| formula | theory | remark | E<sub>TS</sub> − E<sub>IS</sub>, with the adsorbed reactant as initial state [eV] |
|---|---|---|---|
| reaction Pt(MeCp)(CH3)* → Pt(CH3)* + (MeCp)* on Si-terminated PtSi(011) (axes b < a < c) | rev-vdW-DF2 | this method missed its lab check; the saddle has no imaginary mode on a rigid slab | 0.15 |